First-principles data

Calculations on InAl<sub>2</sub>PSb<sub>2</sub> [P3m1] with PET-MAD-S 1.6 (machine-learned potential) yield an E<sub>f</sub> of -0.26 eV per atom.
With LDA, we obtain for Cu<sub>2</sub>HgGeS<sub>3</sub>Se [Cm] (remark: doubtful: it includes the strain energy of another functional's geometry) an E<sub>f</sub> of -0.35 eV per atom.